Within r2SCAN+rVV10, C6H6 adsorbed on clean (0001) surface of ruthenium (simulation cell cross-section 1.01 nm²) is found to have a shortest adsorbate–surface C–Ru distance (C of the adsorbate, Ru of the surface) of 2.14 Å, a max. intramolecular C-C elongation (adsorbed vs. gas phase) of 4 % and a q_Bader of the adsorbed molecule of -0.39 e.